sapphire (Al2O3), silver at an interstitial site, charge 0, spin 1/2, about C3 symmetry | r2SCAN on HSE06 geometries (remark: this charge is never the stable one) | total silver spin population: 0.18 electrons | total aluminum spin population: 0.34 electrons | total oxygen spin population: 0.48 electrons